We ran r²SCAN shifted to the HSE06 gap on Na3AgSn2O6 (C2/m, No. 12) and found that its long-wavelength refractive index is 1.87, its electronic dielectric constant is 3.49, its real refractive index (589 nm) is 1.91, its long-wavelength birefringence is 0.070, its birefringence (λ = 589 nm) is 0.081 and its optical absorption edge at 1 μm⁻¹ (direct transitions only) is 3.60 eV.

We ran r²SCAN shifted to the HSE06 gap on Hf3Sn2S8 (C2/m) and found that its long-wavelength refractive index is 2.95, its electronic dielectric constant is 8.69, its real refractive index (589 nm) is 3.74, its long-wavelength birefringence is 0.112, its birefringence (λ = 589 nm) is 0.430 and its optical absorption edge at 1 μm⁻¹ (direct transitions only) is 1.79 eV.

When Ba3PbF8 (I4/mmm, No. 139) is calculated with r²SCAN shifted to the HSE06 gap + SOC, the long-wavelength refractive index is 1.59, the electronic dielectric constant is 2.53, the real refractive index (589 nm) is 1.61, the long-wavelength birefringence is 0.000, the birefringence (λ = 589 nm) is 0.000 and the V_d is 54.

When KNa5Br6 (C2/m, No. 12) is calculated with r²SCAN+rVV10 shifted to the HSE06 gap, the long-wavelength refractive index is 1.68, the electronic dielectric constant is 2.81, the real refractive index (589 nm) is 1.70, the long-wavelength birefringence is 0.000, the birefringence (λ = 589 nm) is 0.000 and the V_d is 37.

When CeCdCl6 (C2/m, No. 12) is calculated with r²SCAN+rVV10 shifted to the HSE06 gap, the long-wavelength refractive index is 1.94, the electronic dielectric constant is 3.75, the real refractive index (589 nm) is 2.04, the long-wavelength birefringence is 0.086, the birefringence (λ = 589 nm) is 0.117 and the V_d is 9.1.

We ran r²SCAN+U shifted to the HSE06 gap on NiNb2O6 (C2/m) and found that its long-wavelength refractive index is 2.35, its electronic dielectric constant is 5.54, its real refractive index (589 nm) is 2.46, its long-wavelength birefringence is 0.284, its birefringence (λ = 589 nm) is 0.332 and its V_d is 16.

We ran r²SCAN+U+rVV10 shifted to the HSE06 gap on TlMgVBr6 (C2, No. 5) and found that its long-wavelength refractive index is 2.00, its electronic dielectric constant is 3.99, its real refractive index (589 nm) is 2.15, its long-wavelength birefringence is 0.052, its birefringence (λ = 589 nm) is 0.146 and its optical absorption edge at 1 μm⁻¹ (direct transitions only) is 2.20 eV.

We ran r²SCAN+rVV10 shifted to the HSE06 gap on K2RhBr5 (Cmcm, No. 63) and found that its long-wavelength refractive index is 2.09, its electronic dielectric constant is 4.37, its real refractive index (589 nm) is 2.48, its long-wavelength birefringence is 0.303, its birefringence (λ = 589 nm) is 0.876 and its optical absorption edge at 1 μm⁻¹ (direct transitions only) is 2.23 eV.